{"compound": "trigonal CuPdSn2", "space_group": "P-3m1, no. 164", "method": "r²SCAN", "lattice constant a [Å]": 4.096, "lattice constant c [Å]": 5.321}
{"compound": "lacunar spinel GaMo4Se8", "system": "Zn_Ga, 1 out of 4", "method": "r²SCAN", "lattice constant a [Å]": 10.24, "mean distance from the doped site to its 4 nearest neighbours [Å]": 2.420, "change in volume per atom [%]": -0.092}
{"compound": "monoclinic AuGaLa6", "space_group": "C2/m, no. 12", "system": "Zn_Ga, 1 out of 4", "method": "r²SCAN", "remark": "doubtful: the cells may differ in a second way, such as a distortion that only some of them made, so their differences needn't come from the stated change", "lattice constant a [Å]": 7.693, "lattice constant b [Å]": 7.701, "lattice constant c [Å]": 9.382, "mean distance from the doped site to its 8 nearest neighbours [Å]": 3.226, "change in volume per atom [%]": 1.980}
{"compound": "monoclinic Al7Co", "space_group": "P2/m, no. 10", "system": "Ga_Al (site 2 of 5), 1 out of 28", "method": "r²SCAN", "lattice constant a [Å]": 4.675, "lattice constant b [Å]": 2.813, "lattice constant c [Å]": 9.057, "mean distance from the doped site to its 12 nearest neighbours [Å]": 2.827, "change in volume per atom [%]": 0.088}
{"compound": "monoclinic As3Ga5PSb", "space_group": "Cm, no. 8", "system": "S_Sb, 1 out of 5", "method": "r²SCAN", "lattice constant a [Å]": 13.36, "lattice constant b [Å]": 4.034, "lattice constant c [Å]": 9.882, "mean distance from the doped site to its 4 nearest neighbours [Å]": 2.490, "change in volume per atom [%]": -0.433}
{"compound": "ScCo", "space_group": "Pm-3m", "system": "Ir substituting for Co, 1 in 16", "method": "r²SCAN", "lattice constant a [Å]": 3.142, "mean distance from the doped site to its 8 nearest neighbours [Å]": 2.748, "change in volume per atom [%]": 0.957}
{"compound": "hexagonal BaLiP", "space_group": "P-6m2, no. 187", "method": "r²SCAN", "lattice constant a [Å]": 4.417, "lattice constant c [Å]": 4.514, "density [g/cm³]": 3.815, "mean distance to the nearest neighbour [Å]": 2.835, "shortest distance between two atoms [Å]": 2.550}
{"compound": "monoclinic CaIn2SnTe4", "space_group": "P2/m, no. 10", "method": "r²SCAN", "lattice constant a [Å]": 7.734, "lattice constant b [Å]": 4.416, "lattice constant c [Å]": 7.822}
{"compound": "cubic CrFrN2", "space_group": "Fd-3m, no. 227", "system": "Mo_Cr, 1 out of 8", "method": "r²SCAN", "lattice constant a [Å]": 8.280, "mean distance from the doped site to its 4 nearest neighbours [Å]": 1.873, "change in volume per atom [%]": 2.253}
{"compound": "Ga3AlPAs3", "space_group": "P3m1", "method": "r²SCAN", "lattice constant a [Å]": 3.960, "lattice constant c [Å]": 13.05}
{"compound": "tetragonal CaMo2O8Sr", "space_group": "I-4m2, no. 119", "system": "Ta_Mo (site 1 of 2), 1 out of 8", "method": "HSE", "lattice constant a [Å]": 7.554, "lattice constant c [Å]": 6.757, "mean distance from the doped site to its 4 nearest neighbours [Å]": 1.848, "change in volume per atom [%]": 0.682}
{"compound": "2H β-GaSe", "system": "Sn_Se, 1 out of 16", "method": "r2SCAN+D3(BJ)", "lattice constant a [Å]": 3.743, "lattice constant c [Å]": 16.49, "mean distance from the doped site to its 3 nearest neighbours [Å]": 2.779, "change in volume per atom [%]": 1.770}
{"compound": "triclinic C2N5Ti4V3", "space_group": "P-1, no. 2", "method": "r²SCAN", "lattice constant a [Å]": 2.951, "lattice constant b [Å]": 6.693, "lattice constant c [Å]": 7.270}
{"compound": "monoclinic AuBaS3Sc", "space_group": "P21/m, no. 11", "method": "HSE", "lattice constant a [Å]": 8.056, "lattice constant b [Å]": 3.967, "lattice constant c [Å]": 9.109, "density [g/cm³]": 5.685, "mean distance to the nearest neighbour [Å]": 2.623, "β of the conventional cell [°]": 107.4}
{"compound": "orthorhombic MgPb2SSe2", "space_group": "Imm2, no. 44", "system": "In_Pb (site 2 of 2), In doping level: 10%", "method": "r²SCAN", "lattice constant a [Å]": 4.073, "lattice constant b [Å]": 5.945, "lattice constant c [Å]": 12.57, "mean distance from the doped site to its 6 nearest neighbours [Å]": 2.957, "change in volume per atom [%]": -0.979}
{"compound": "Nb12Pd3In", "space_group": "Pmmm", "method": "r²SCAN", "lattice constant a [Å]": 5.193, "lattice constant b [Å]": 5.195, "lattice constant c [Å]": 10.46}
{"compound": "trigonal HfS6TaZr", "space_group": "P312, no. 149", "method": "r2SCAN+D3(BJ)", "lattice constant a [Å]": 6.134, "lattice constant c [Å]": 5.874, "density [g/cm³]": 5.579, "mean distance to the nearest neighbour [Å]": 2.488, "mean spacing of the layers [Å]": 5.874}
{"compound": "tetragonal MgPb4S3Se2", "space_group": "I4mm, no. 107", "method": "HSE", "lattice constant a [Å]": 4.212, "lattice constant c [Å]": 29.73, "density [g/cm³]": 6.974, "mean distance to the nearest neighbour [Å]": 2.740, "mean distance from S to its nearest neighbour [Å]": 2.694}
{"compound": "tetragonal Ba2HfNbO6", "space_group": "I4/mmm, no. 139", "system": "Se_O, 1 out of 18", "method": "r²SCAN", "lattice constant a [Å]": 6.009, "lattice constant c [Å]": 8.267, "mean distance from the doped site to its 2 nearest neighbours [Å]": 2.404, "change in volume per atom [%]": 5.186}
{"compound": "MoP", "space_group": "P-6m2", "system": "Zn substituting for Mo, 1 in 27", "method": "r²SCAN", "lattice constant a [Å]": 3.244, "lattice constant c [Å]": 3.181, "mean distance from the doped site to its 6 nearest neighbours [Å]": 2.518, "change in volume per atom [%]": 0.514}
{"compound": "BaLaCuO4", "space_group": "I4mm", "method": "r²SCAN", "lattice constant a [Å]": 3.891, "lattice constant c [Å]": 12.99}
{"compound": "tetragonal C4Ta3Ti", "space_group": "I4/mmm, no. 139", "system": "Zr_Ti, 1 out of 4", "method": "r²SCAN", "lattice constant a [Å]": 4.462, "lattice constant c [Å]": 8.905, "mean distance from the doped site to its 6 nearest neighbours [Å]": 2.276, "change in volume per atom [%]": 1.427}
{"compound": "Mg3NbIr4", "space_group": "P4/mmm", "method": "r²SCAN", "lattice constant a [Å]": 4.392, "lattice constant c [Å]": 6.228}
{"compound": "rhombohedral Co3Fe3Ni2", "space_group": "R-3m, no. 166", "method": "r²SCAN", "lattice constant a [Å]": 2.513, "lattice constant c [Å]": 48.97}
{"compound": "monoclinic MoS6W2", "space_group": "Cm, no. 8", "method": "r2SCAN+D3(BJ)", "lattice constant a [Å]": 5.495, "lattice constant b [Å]": 9.517, "lattice constant c [Å]": 6.431, "density [g/cm³]": 6.758, "mean distance to the nearest neighbour [Å]": 2.402, "β of the conventional cell [°]": 106.6}
{"compound": "LuScCu2O2Se2", "space_group": "P4mm", "system": "Sr substituting for Lu, 1 in 4", "method": "r²SCAN", "lattice constant a [Å]": 3.787, "lattice constant c [Å]": 8.816, "mean distance from the doped site to its 4 nearest neighbours [Å]": 2.457, "change in volume per atom [%]": 3.450}
{"compound": "orthorhombic CuGeO3", "space_group": "Pmma, no. 51", "system": "Al_Cu, 1 out of 8", "method": "r2SCAN+D3(BJ)", "remark": "not the ground state", "lattice constant a [Å]": 8.352, "lattice constant b [Å]": 2.944, "lattice constant c [Å]": 4.758, "mean distance from the doped site to its 4 nearest neighbours [Å]": 1.834, "change in volume per atom [%]": -0.356}
{"compound": "rhombohedral Ba8Pt3S", "space_group": "R-3m, no. 166", "system": "Sr_Ba (next to 2 Pt and 1 S), Sr doping level: 12.5%", "method": "r²SCAN", "lattice constant a [Å]": 9.147, "lattice constant c [Å]": 22.57, "mean distance from the doped site to its 3 nearest neighbours [Å]": 3.056, "change in volume per atom [%]": -2.266}
{"compound": "orthorhombic BC3K2N3", "space_group": "Fdd2, no. 43", "system": "Ge_N (5-fold site), 1 out of 12", "method": "HSE", "lattice constant a [Å]": 10.34, "lattice constant b [Å]": 14.15, "lattice constant c [Å]": 9.542, "mean distance from the doped site to its nearest neighbour [Å]": 1.732, "change in volume per atom [%]": 5.931}
{"compound": "tetragonal AlNiTa4", "space_group": "P4/mcc, no. 124", "method": "r²SCAN", "lattice constant a [Å]": 6.293, "lattice constant c [Å]": 4.953}
{"compound": "MgTiAuAg", "space_group": "F-43m", "system": "Li substituting for Ag, 1 in 8", "method": "r²SCAN", "lattice constant a [Å]": 6.488, "mean distance from the doped site to its 8 nearest neighbours [Å]": 2.816, "change in volume per atom [%]": -0.448}
{"compound": "tetragonal CaP2Pt4", "space_group": "P42/mnm, no. 136", "method": "r²SCAN", "lattice constant a [Å]": 7.832, "lattice constant c [Å]": 3.690}